formula, space group, case, theory, result
Sc2O2Se, P-3m1, -, MACE-MPA-0 (machine-learned potential), G_VRH 72.79 GPa; Young's modulus E in the Hill approximation 182.8 GPa; C11 220.1 GPa; C12 84.54 GPa; C13 75.44 GPa; C33 210.4 GPa
Rb2NaInI4, P2/m, "+1.5% biaxial strain in the (100) plane, other dimensions held", PBEsol, "softest optical mode frequency at q = 0 (negative if unstable) 23.07 cm^-1; relative permittivity εr (electronic contribution, averaged over directions) 3.689; mean long-wavelength refractive index 1.921"